Simulation summary

self-supporting (010)-cut sheet of orthorhombic HfO2 (polar space group Pmn2_1, No. 31) made up of 6 layers of cations, indexed on a 3.4 × 5.1 × 3.8 Å cell, with 2 H2O taken up on each face per 26 Å² cell / r²SCAN+rVV10 (remark: not checked against measurements) / polar displacement in the middle of the film as a fraction of the bulk value, along the bulk displacement direction 100 % / absolute in-plane polar displacement of the cations with respect to the anions at mid-film 0.313 angstrom / out-of-plane polar displacement of cations relative to anions at the film centre (magnitude) 0.000 angstrom
freestanding (101)-oriented ZrO2 thin film 7 cation layers thick, cut from the ferroelectric orthorhombic Pca2_1 phase, polar axis c, bare / r²SCAN+rVV10 (remark: not checked against measurements; it may have no barrier to the lower form; only metastable) / polar displacement in the middle of the film as a fraction of the bulk value, along the bulk displacement direction 57 % / absolute in-plane polar displacement of the cations with respect to the anions at mid-film 0.172 angstrom / mid-film polar displacement δ_z (cations relative to anions, z toward the positive face) 0.067 angstrom